First-principles data

r2SCAN gives a dilute O solute in niobium hemicarbide (Nb2C) [P-3m1, #164] a solution energy of O on the C site of -3.84 eV, a C-site substitutional solution enthalpy of O at solute saturation of 0.59 eV and an O_C defect relaxation volume ΔV_rel of -1.3 Å3.
r2SCAN predicts that a dilute O solute in cubic tantalum(IV) carbide has a solution energy of O on the C site of -2.93 eV, a C-site substitutional solution enthalpy of O at solute saturation of 0.99 eV and an O_C defect relaxation volume ΔV_rel of 1.1 Å3.
r2SCAN predicts that a dilute O solute in vanadium aluminium carbide MAX phase has a solution energy of O on the C site of -3.54 eV, a C-site substitutional solution enthalpy of O at solute saturation of 1.62 eV and an O_C defect relaxation volume ΔV_rel of -1.3 Å3.